Computed values

Crystal, System, Functional, Remark, "Principal value of the isotropic elastic dipole tensor, P, for q = 0 (positive = expansive) [eV]"
fluorite calcium fluoride, "Y replacing Ca paired with O replacing F, most stable geometry for each charge state", DD-r2SCAN, not checked against measurements, 0.3